DFT results

formula; space group; system; method; remark; result
Ag2Sn; C2/c; -; LDA; -; theoretical bandgap 0.0 eV
MgPtCu2; P4/mmm; -; LDA; -; heat of formation -0.4 eV/atom
silver(II) sulfate (AgSO4); P-1; -3% equibiaxial strain in (010); r²SCAN; -; "a-axis lattice constant 4.570 angstrom; cell parameter along the b axis 4.827 angstrom; unit-cell parameter c 7.967 angstrom; crystal density 4.236 g/cm^3; avg. NN distance rNN 1.591 angstrom; shortest S–neighbor distance in the first coordination shell 1.475 angstrom"
LiTlS; P4/nmm; -; rev-vdW-DF2; without LO-TO splitting; maximum zone-center phonon frequency (no LO-TO splitting) 413 1/cm
Ba4SeTe3; Pmmm; under an applied pressure of 6 GPa; r²SCAN; without LO-TO splitting; maximum zone-center phonon frequency (no LO-TO splitting) 145 1/cm
LiCdAs; R-3m; -; r²SCAN+rVV10; -; theoretical minimum direct band gap 0.437 eV
NiAg3; Pm-3m; -; GGA-PBEsol; doubtful; "electronic density of states near the Fermi level (within about 0.2 eV) 0.523 states/eV per atom; ⟨vF⟩ 4.828 10⁵ m/s"
Ba2TiSnO6; Fm-3m; -; rigid-ion Morse (force field); -; highest phonon frequency at q = 0 for the cell used in the calculation 797.4 1/cm
Nb4PdAg; Cmmm; constrained to the Zr4PdAg lattice; HSE; -; theoretical bandgap 0.0 eV
Cu2Ga2Se2TeS; C2; -; LDA; -; average volume per atom 21 Å^3/atom
MnPtO4; P-1; -; optB88-vdW+U; -; magnetic moment 0.0 μB per atom
HfTa2Pt2S10; C2/m; +0.75% equibiaxial strain in (100); r²SCAN; -; electronic density of states near the Fermi level (within about 0.4 eV) 0.301 states/eV per atom
NiPtCu8; P4/m; -; r²SCAN+rVV10; -; average volume per atom 12 Å^3/atom
ScYPt2; P4/mmm; -; GGA-PBEsol; -; room-temperature resistivity 16 μΩ-cm
InAl5P4Sb2; P3m1; -; rMS-RPBEl; -; heat of formation -0.4 eV/atom
Ta2RhAl3; P63/mmc; -; mBEEF; -; heat of formation -0.6 eV/atom
RbSr2Ca3; P4/mmm; -; MS-PBEl; doubtful: it includes the strain energy of another functional's geometry; heat of formation 0.1 eV/atom
Mg6InSn; P4/mmm; -; r²SCAN; -; average volume per atom 22 Å^3/atom
Zr2VB4; Immm; -; LDA; -; average volume per atom 11 Å^3/atom
PbNi2Sn2O7; I4/mmm; constrained to the BaNi2Sn2O7 lattice; r²SCAN; without LO-TO splitting; maximum zone-center phonon frequency (no LO-TO splitting) 768 1/cm
RbLiNa2SeS; Imm2; -; GGA-PBEsol; -; theoretical minimum direct band gap 1.827 eV
In2PAs; R3m; -; GGA-PBEsol; without LO-TO splitting; maximum zone-center phonon frequency (no LO-TO splitting) 318 1/cm
zinc blende gallium nitride; -; -3% [111] uniaxial strain; LDA; -; "energy difference ΔE with respect to the unstrained lattice 11.71 meV per atom; axial stress under uniaxial loading (tensile positive) -11.11 GPa"
In2GaPAs2; Imm2; -; r²SCAN; -; CBM effective mass 0.04 m_0
Ba2SeTe; P4/mmm; -; GLLB-SC; -; theoretical bandgap 3.5 eV
LiNbOsSi; F-43m; -; r²SCAN; -; CBM effective mass 0.30 m_0
Sr4PBiO; I4mm; -; PET-MAD-S 1.6 (machine-learned potential); -; "C44 26.05 GPa; Poisson's ratio from the Hill-averaged bulk and shear moduli 0.215; polycrystalline longitudinal sound velocity 4.032 km s⁻¹; aggregate shear-wave velocity VS 2.430 km s⁻¹; ΘD (elastic) 259.2 K"
Ga2Al2As3Sb; C2; -1% biaxial strain in the (001) plane; r²SCAN; -; theoretical minimum direct band gap 1.253 eV
Ag2SnCdCl6; R3; -; HSE; without LO-TO splitting; maximum zone-center phonon frequency (no LO-TO splitting) 241 1/cm
HfTi2Pt4Bi4; I-42m; -; r²SCAN; -; heat of formation -0.6 eV/atom
CsLiS2; Imm2; -; GGA-PBEsol; without LO-TO splitting; maximum zone-center phonon frequency (no LO-TO splitting) 485 1/cm
SrCaI3Br; C2/m; -; rVV10; doubtful; CBM effective mass 0.68 m_0